intermetallic NbW₂ [#164] by GGA-PBEsol → enthalpy of formation -0.1 eV atom⁻¹
TaNbO5 [Immm], Ti substituting for Nb, 1 in 4 by optB88-vdW → calculated widest DOS gap near the Fermi level EF 1.768 eV, calculated gap between the highest occupied and lowest unoccupied levels 0.000 eV
ZnF2 [Pbcn], neutral Zn vacancy, 24-atom cell by B3LYP → calculated widest DOS gap near the Fermi level EF 5.465 eV, calculated gap between the highest occupied and lowest unoccupied levels 0.000 eV, total spin moment ms of the cell 2 μ_B, maximum local spin moment 0.164 μ_B [experimental value: undoped ZnF2 (P42/mnm): band gap 7.0 eV]
ruthenium dioxide (RuO₂) [#136] by vdW-DF-C09 → density of states within about 0.2 eV of the Fermi energy 0.549 states/eV per atom
In₂TeSe [#160] by PBE+D3(BJ) → a 4.174 Å, unit-cell parameter c 25.36 Å, volumetric mass density 5.679 g/cm^3, nearest-neighbor distance averaged over all atoms 2.747 Å, avg. interlayer spacing 8.453 Å
zinc-blende CdTe [F-43m], neutral Te vacancy, 32-atom cell by LDA → average nearest-neighbor outward relaxation at the defect site -0.623 Å, maximum host-atom displacement 0.623 Å
orthorhombic SrSnO3 [Pnma], (100) surface, 11.6 Å film by rigid-ion Morse (force field) (remark: doubtful) → surface energy per unit area 1.7 J m-2
zabuyelite (Li2CO3) [C2/c], (001) surface, 8.4 Å film by GGA-PBEsol → conduction band minimum below the vacuum level 1.0 eV
indium aluminum nitride (InAlN₂) [#156] by HSE06@PBE → calculated electronic band gap 2.1 eV [experimental value: Al0.5In0.5N (alloy, wurtzite, P63mc): optical gap 2.56 eV (film, sputtered on sapphire, degenerate n-type 10^20-10^21 cm-3, Burstein-Moss shifted)]
cadmium mercury zinc selenide (CdHgZn₆Se₈) [#8] by SevenNet-0 (machine-learned potential) → cell volume per atom 25 Å³/atom
intermetallic Ta₃Nb [#65] by GGA-PBE → bulk elastic modulus 189 GPa
In₃AlP₂As₂ [#160], arsenic-site germanium (Ge_As) (next to 3 Al and 1 In), 12.5% Ge-doped by LDA → calculated gap between the highest occupied and lowest unoccupied levels 0.000 eV